DFT results

formula  case  theory  remark  log10 of the ZPE-corrected reverse rate constant in s⁻¹ at 125 °C  log10 of the ZPE-corrected reverse rate constant in s⁻¹ at 400 °C
trivalent silicon defect bonded to three oxygen atoms near the SiO₂/Si(001) interface in model 4  3.3 Å into the amorphous SiO2 from interface 1, total charge 0, reaction: Si• + H2O → Si-OH + H  HSE06 + transition-state theory with a kT/h prefactor  one path at one site in one model; the bonds that change differ from those named; a higher saddle may be missing; only one step of a longer route, starting from an intermediate; not checked against measurements  3.2  7.4
O vacancy near the interface of SiO₂ on both polar faces of 4H-SiC  3.1 Å into the amorphous SiO2 from interface 1, the Si face, (0001), of 4H-SiC against SiO2, total charge 0, reaction: Si-Si + NH3 → Si-NH2 + H-Si  r²SCAN+rVV10 + transition-state theory with a kT/h prefactor  one path at one site in one model; the bonds that change differ from those named; an end point may not be fully relaxed; the products have a lower arrangement; not checked against measurements  -12.6  -2.0
regular O atom near the interface of amorphous SiO2 on rutile SnO2(101)  0.3 Å into the rutile SnO2 from interface 1, total charge +1, reaction: O-H → H on another O, sought towards the channel's middle  HISS + transition-state theory with a kT/h prefactor  one path at one site in one model; not checked against measurements  -1.4  4.7
O vacancy near the amorphous Al₂O₃/amorphous SiO₂ interface  2.1 Å into the amorphous Al2O3 from interface 1, total charge +2, reaction: H in the O vacancy + H on a nearby anion → the vacancy + H2  HSE06 + transition-state theory with a kT/h prefactor  one path at one site in one model; an end point may not be fully relaxed; may include a change elsewhere in the stack; not checked against measurements  0.1  5.6
ordinary bond between two Si atoms near the boundary between SiO₂ and Si₀.₇₅Ge₀.₂₅(001) epitaxially strained to Si  1.5 Å into the Si0.75Ge0.25 from interface 1, total charge 0, reaction: Si-Si + HF → Si-F + H-Si  RPBE + transition-state theory with a kT/h prefactor  one path at one site in one model; not checked against measurements  -6.6  1.6
a Ge dangling bond (backed by two Si and one Ge) near the interface of SiO2 on relaxed Si0.25Ge0.75(001)  1.4 Å into the Si0.25Ge0.75 from interface 1, total charge +1, reaction: Ge-H → bare Ge + H in a nearby bond  r²SCAN + transition-state theory with a kT/h prefactor  one path at one site in one model; the same calculation in HSE06 missed its lab check  6.9  9.6
near-interface Si dangling bond with three Si back-bonds at HfSiO₄/Si(001)  0.5 Å into the Si from interface 2, the lower (001) face of Si against HfSiO4, total charge 0, reaction: Si• + H2O → Si-OH + H  LC-ωPBE + transition-state theory with a kT/h prefactor  one path at one site in one model; the released atom ends up bonded, not free; an end point may not be fully relaxed; more than one step, with one saddle converged; not checked against measurements  -0.8  5.0